A neutral Mg-on-Y antisite in MgY2AlN (space group P4/mmm) (40-atom cell) was studied in HSE06, where its DOS within ~0.4 eV of EF equals 0.164 states/eV per atom. A neutral magnesium-site vacancy (V_{Mg}) (site 4 of 4) in tetragonal In3Mg5Sr2 (space group P-4m2) (30-atom cell, from the pure elements) was studied in PET-MAD-S 1.6 (machine-learned potential), where its ΔEf equals 0.45 eV. Germanium incorporated on the arsenic sublattice (Ge_{As}) (site 2 of 2) in trigonal In6PAs2Sb3 (space group P3m1) (1 in 6) was studied in r²SCAN, where its theoretical E_LUMO − E_HOMO equals 0.000 eV. A neutral cadmium-site vacancy (V_{Cd}) (site 1 of 2) in hexagonal cadmium monosulfide (space group P6_3mc) (32-atom cell) was studied in PBEsol+D3(BJ) (remark: doubtful: the moment doesn't fit the electron count, so bands are partly filled on this k-mesh), where its net spin magnetization integrated over the cell equals 0.577 μ_B and its maximum spin magnetic moment on a single atom equals 0.105 μ_B. TiMo2S3Se3 (space group Cm) was studied in r2SCAN+D3(BJ), where its cell parameter a equals 12.70 Å, its unit-cell parameter b equals 3.280 Å, its lattice constant c equals 9.841 Å, its crystal density equals 5.414 g/cc, its average distance from each atom to its closest neighbor equals 2.448 Å and its angle between the a and c axes of the conventional cell equals 121.0 °. a tetragonal CrK2FrO4(1 0 0) slab (space group I-42m) (12.7 Å film) was studied in r²SCAN, where its valence band maximum below the vacuum level equals 2.80 eV. Within r²SCAN, In substituting for Si in Sc4Ga3Si (space group Pmm2) (1 in 4) is found to have a DOS within ~0.4 eV of EF of 0.681 states/eV per atom. Within vdW-DF2, a neutral sodium-site vacancy (V_{Na}) in tetragonal BNT (space group P4mm) (40-atom cell, from the pure elements) is found to have a ΔEf of 4.35 eV.